Simulation summary

[MACE-MPA-0+D3(BJ) (machine-learned potential)] Cs2IrNaO6 [Fm-3m]: shear modulus (Hill average) = 8.93 GPa, Young's modulus (Hill average) = 24.94 GPa, elastic constant C11 = 46.32 GPa, elastic constant C12 = 36.75 GPa, elastic constant C44 = 13.56 GPa, Poisson's ratio (Hill average) = 0.396
[PET-OMAD-S (machine-learned potential)] Ga2InNb3Ru6 [Immm]: shear modulus (Hill average) = 112.3 GPa, Young's modulus (Hill average) = 289.1 GPa, highest zone-centre vibration of the computed cell = 249.7 cm⁻¹, energy of mixing from NbRu2Ga and NbRu2In in the Fm-3m structure = 6.176 meV/atom, Poisson's ratio (Hill average) = 0.288, longitudinal speed of sound in a polycrystal = 5.947 km/s